HSE06 on r²SCAN geometries predicts that a hydroxyl's O at interstitial H (charge +1) in amorphous mixed oxide of indium, gallium and zinc in the atomic proportions 1:3:2 (remark: such values missed their lab check; a learned potential made the glass) has an unsigned ¹⁷O QCC (C_Q), avg. of 21 sites of 5.74 MHz, a minimum magnitude of the ¹⁷O quadrupolar coupling constant C_Q over 21 sites of 2.81 MHz, a max abs(C_Q) of ¹⁷O over 21 sites of 7.34 MHz, a variability (1 SD) in the magnitude of the ¹⁷O QCC (C_Q) across 21 sites of 1.22 MHz, a mean magnitude of the ¹⁷O quadrupolar coupling constant C_Q over the 4 sites coordinated by 1 In and 1 Ga of 6.20 MHz and a size of the quadrupole coupling C_Q of ¹⁷O (mean over the 3 sites where it's bonded to 1 In, 1 Ga and 1 Zn) of 5.82 MHz. r2SCAN predicts that 1T-Nb2CS2 (after r2SCAN structural relaxation) (remark: without dispersion, so weakly bound layers or chains may lie too far apart) has a ballistic-limit conductance per cross-sectional area, current crossing the (0001) plane of 0.0819 ×10¹⁵ S/m², a ballistic-limit conductance per cross-sectional area, current crossing the (10-10) plane of 0.469 ×10¹⁵ S/m², a ballistic-limit conductance per cross-sectional area, current crossing the (11-20) plane of 0.478 ×10¹⁵ S/m² and a ballistic-limit conductance per cross-sectional area, current crossing the (10-11) plane of 0.449 ×10¹⁵ S/m². ωB97M-V//ωB97X-D3(BJ) predicts that the gas-phase bond fission of GeClI yielding GeCl + I (remark: not checked against measurements) has a 0 K bond dissociation energy of 2.65 eV. r2SCAN predicts that a substitutional H on an O site in amorphous indium zinc oxide (In/Zn = 1/3) (H bound to Zn/In at 1.62/1.96 Å, q = -1, no O closer to H than the one at 2.60 Å) (remark: a learned potential made the glass; this method's wavenumbers just missed their lab check) has a highest hydrogen mode frequency, harmonic of 1690 cm-1 and a Bader charge on H of -0.45 e. harmonic transition-state theory on optB88-vdW//rev-vdW-DF2 gives the reaction Mo(CH2CHCH2)Cp(CO)2* + O* → Mo(CH2CCH2)Cp(CO)2* + OH* on Mo(321) (remark: the same calculation in rev-vdW-DF2 missed its lab check on barriers; the barrier may be far too high, as the path may not begin at the reactant's lowest pose; only an estimate, as no saddle converged) a lg(kf/s⁻¹) at 200 °C, site-normalised, unit coverages of -3.6, a lg(kf/s⁻¹) at 300 °C, site-normalised, unit coverages of -0.5, a lg(kf/s⁻¹) at 400 °C, site-normalised, unit coverages of 1.7 and a log₁₀(k_−1/s⁻¹), reverse step, per site with θ = 1 for each reacting adsorbate, T = 300 °C of 1.4. r2SCAN predicts that Cl substituting for Ni at the Σ3 (112)[1-10] symmetric tilt grain boundary in CsCl-type NiAl (one solute atom per 0.80 nm²) (remark: not checked against measurements) has an effect of solute on work of separation, per solute atom, Rice-Wang (positive = cohesion-enhancing, negative = embrittling), ground-state solute site on either fracture surface of -5.42 eV, a ΔW_sep per unit area with the solute on its preferred fracture surface, at the most stable site of -1.08 J/m2 and a surface binding energy of the solute with respect to a substitutional site in bulk NiAl, most stable site on either fracture surface, negative for binding of -6.04 eV. PBE0-D3(BJ)//ωB97X-D3(BJ) gives the gas-phase dissociative ionization e⁻ + InCl2I → InClI + Cl⁺ + 2 e⁻ (remark: not checked against measurements) a thermodynamic threshold (T = 0 K) of 16.53 eV. r²SCAN+rVV10 predicts that Ru(acac)3 adsorbed on bare Ru(0001) (associative (non-dissociative) adsorption at 0.63 nm⁻²) (remark: partly dissociated, with a bond stretched by over 18%) has a shortest bond length between adsorbate Ru and surface Ru of 2.62 Å, a shortest bond from adsorbate C to surface Ru of 2.18 Å, a shortest bond from adsorbate O to surface Ru of 2.04 Å, a shortest bond from adsorbate H to surface Ru of 1.82 Å, a largest-magnitude change in Ru-O bond length on adsorption (signed) of 1.515 Å and a largest-magnitude change in C-O bond length on adsorption (signed) of 0.121 Å.